- Ca6SnO8 (Fm-3m): HSE06 calculated minimum vertical gap between the valence and conduction bands 4.92 eV, calculated fundamental gap including spin–orbit effects 4.90 eV